| formula | symmetry | method | result |
|---|---|---|---|
| Pd3Zn4 | Immm, No. 71 | r2SCAN | Pd–Zn nearest-neighbor distance 2.62 Å; shortest Zn–Zn distance 2.62 Å |
| UO2Br2 | Pnma, No. 62 | r2SCAN | U–O nearest-neighbor distance 1.74 Å; U–Br nearest-neighbor distance 2.90 Å |